| Crystal | Space group | System | Functional | a [Å] | Lattice parameter b [Å] | c-axis length [Å] | Average of the 6 shortest interatomic distances from the doping site [Å] | Relative change in volume per atom [%] |
|---|---|---|---|---|---|---|---|---|
| K₃Ag₂F₇ | No. 68 | Cu(Ag) center, 1 in every 4 substituted | PBEsol | 5.984 | 21.57 | 5.982 | 1.957 | -4.164 |